Calculated properties

PBEsol on HSE06 geometries run on monoclinic HfO2 [P21/c], Ca on Hf's site next to N on O's site, charge -2, spin 1/2, on the O site with 4 Hf at a mean 2.20 Å, about C1 symmetry, nucleus: Hf with 6 O at 2.08 to 2.24 Å and 1 N at 2.19 Å, 2.19 Å from the atom with the most spin finished: net spin on the atom (in its Voronoi cell) = -0.006 electrons
r2SCAN+rVV10 run on α-cristobalite SiO2(101) with 4.9 single silanols per nm², gain peak (mostly the free N-H stretch of hydrogen-bonded NH2 bonded to Mo) in the infrared difference spectrum (after less before, reacting groups only, field normal to the surface, 20 cm-1 line width) of the step O-MoOCl3* + NH3 → O-MoOCl2(NH2)* + HCl (earlier: MoOCl4 binds at O-H and loses Cl as HCl), 1.6 nm² cell (remark: such values missed their lab check in r2SCAN+rVV10; the product may have lower forms) finished: harmonic wavenumber = 3539 cm-1
rev-vdW-DF2//r2SCAN+rVV10 run on clean In₀.₅Ga₀.₅As(110), etch step (*As)(*Cl)GaCl2 → the surface without it + GaCl3(g) (GaCl3 leaving; once the site has reacted with 3 Cl2), 1.46 nm² supercell (remark: not checked against measurements; the alloy is an ordered stand-in) finished: reaction energy (to the separated products) = 0.94 eV
PBE0-D3(BJ)/SMD//B3LYP-D4 run on wet-etch step in which H₃PO₄ in water breaks the Si-O bond of the SiO₂ cluster model Si(OH)₃-OSi(OSiH₃)₃, 3 additional explicit water molecules, 1 M etchant, associative mechanism (remark: this method missed its lab check) finished: Gibbs energy barrier at 25 °C (largest rise from the reactants or any minimum reached first) = 71.0 kJ/mol, log10 of the Eyring rate per bond in s⁻¹ (25 °C, 1 mol/L of etchant) = 0.4
DFT (r2SCAN) run on amorphous Ga-Zn-O with Ga:Zn = 2:1, 11 O atoms (those within 4 Å of the defect) at an O vacancy (charge 0; the missing O was bonded to 2 Ga and 1 Zn; nearest metals Ga at 1.2 Å, Ga at 1.5 Å, Zn at 2.7 Å, Ga at 3.5 Å and Zn at 3.6 Å) (remark: not checked against measurements; a learned potential made the glass; includes a lasting rearrangement of the glass) finished: mean initial-state O 1s binding-energy shift (relative to the same atoms without the defect) = 0.06 eV
r2SCAN+rVV10 run on a shorted capacitor of polar (Pca21) Hf0.5Zr0.5O2 (001) between Mo(110) electrodes, 8 cation planes thick, ordered alloy, bcc Mo strained to fit the film, abrupt single-domain model, polarization counted from cubic fluorite, with Mo in place of all the outermost cations and 1 O added for each outermost cation at its top interface (remark: not checked against measurements; sensitive to spin) finished: difference between the polarities in the two interfaces' mean electron barrier (polarized up minus down) = -0.08 eV
DD-PBE0 run on H_i defect in amorphous In-Ga-Zn oxide, cation ratio In:Ga:Zn = 3:2:1, sample #6 (174 atoms), Fermi level at the CBM, relative to ½H₂ (remark: a learned potential made the glass; not checked against measurements) finished: formation energy at the most stable site (charge -1, counting only the hydride at -1) = 0.36 eV
DFT (r2SCAN) run on underdense amorphous InGaZnO₄ of density 4.75 g/cm³, Ga atom (neighbours O at 1.83, 1.83 and 1.85 Å; H at 1.62 Å; nearest metal Ga at 2.97 Å; 1.62 Å from the defect) at an O vacancy holding two H (charge 0; as two H on metals; the missing O was bonded to 1 In and 3 Zn; nearest metals Zn at 1.8 Å, In at 1.9 Å, Zn at 2.0 Å, Zn at 3.2 Å and Zn at 3.2 Å) (remark: not checked against measurements; a learned potential made the glass; includes a lasting rearrangement of the glass; with the core hole its sign may differ) finished: initial-state Ga 1s binding-energy shift (relative to its element's mean in the defect-free film) = 0.23 eV, initial-state Ga 1s binding-energy shift (relative to the same atom without the defect) = 0.60 eV
binary-encounter-Bethe (BEB) theory on G0W0 levels//ωB97X-D3(BJ) run on gaseous SiMe(NC4H8), name: methyl(pyrrolidino)silicon (remark: not checked against measurements) finished: total electron-impact ionization cross section at 10 eV = 0.711 Å², total electron-impact ionization cross section at 12 eV = 1.61 Å², total electron-impact ionization cross section at 15 eV = 3.85 Å², total electron-impact ionization cross section at 20 eV = 8.41 Å², total electron-impact ionization cross section at 30 eV = 14.8 Å², total electron-impact ionization cross section at 50 eV = 19.7 Å²
HSE06 + one-dimensional multiphonon theory run on diamond cubic Si [Fd-3m], As on Si's site next to As on Si's site, net spin 1 μB at charge +1 and 0 μB at charge 0 (remark: it has rearranged away from the named sites; the pair isn't bound at some charges; one vibration describes it poorly; from an extrapolated curve; such values missed their lab check badly, and real capture can be far faster) finished: direct multiphonon capture cross-section at 300 K (hole capture at charge 0) = 2.1e-15 cm², direct multiphonon capture cross-section at 150 K (hole capture at charge 0) = 3.6e-15 cm², direct multiphonon capture cross-section at 450 K (hole capture at charge 0) = 1.4e-15 cm², direct multiphonon capture coefficient at 300 K (hole capture at charge 0) = 3.2e-08 cm³/s, activation energy of the capture cross-section near 300 K (hole capture at charge 0) = -0.03 eV
hybrid DFT (HSE06) run on α-Al₂O₃, defect pair of a C-for-O substitution and a Ga-for-Al substitution, minimum-energy configuration at every charge state (remark: not checked against measurements) finished: relaxation volume (charge -2, Fermi level at the valence band top) = 14.9 Å³, relaxation volume (charge -2, Fermi level at the conduction band bottom) = -1.5 Å³, slope of the formation energy with tensile biaxial strain in the (001) plane (charge -2, Fermi level at the valence band top) = -538 meV/%, slope of the formation energy with tensile strain under uniaxial stress along [100] (charge -2, Fermi level at the valence band top, minimum over orientations) = -206 meV/%, slope of the formation energy with tensile strain under uniaxial stress along [100] (charge -2, Fermi level at the valence band top, maximum over orientations) = -169 meV/%
DD-r2SCAN run on baddeleyite (ZrO₂), defect pair of a La-for-Zr substitution and a Ta-for-Zr substitution, minimum-energy configuration at every charge state (remark: the supercell may bias an open shell's anisotropy; not checked against measurements) finished: slope of the formation energy with tensile biaxial strain in the (001) plane (charge -1, Fermi level at the valence band top) = -229 meV/%, slope of the formation energy with tensile strain under uniaxial stress along [100] (charge -1, Fermi level at the valence band top) = -103 meV/%